Computed values

- monoclinic HfO2 in P21/c, C on O's site next to W on Hf's site, charge -2, spin 1, on the O site with 4 Hf at a mean 2.20 Å, about C1 symmetry, nucleus: W with 1 C at 2.04 Å and 6 O at 2.07 to 2.23 Å, part of the defect and with the most spin: PBEsol on HSE06 geometries (remark: transition-metal guests' couplings missed their lab check; the orbital term is left out, and may be large; the isotropic part lacks core polarization) ¹⁸³W anisotropic HFCC (A∥ − A_iso)/2 -7.96 MHz
- HZO (HfZrO4) in Pc, No. 7, W-for-Hf substitution, polar orthorhombic phase, Hf and Zr in alternate (001) planes, charge -2, spin 1, about C1 symmetry, nucleus: W with 6 O at 2.07 to 2.28 Å and 1 Zr at 2.87 Å, part of the defect and with the most spin: DD-PBE0 on HSE06 geometries (remark: transition-metal guests' couplings missed their lab check; this charge is never the stable one; the orbital term is left out, and may be large; the isotropic part lacks core polarization) ¹⁸³W anisotropic HFCC (A∥ − A_iso)/2 6.70 MHz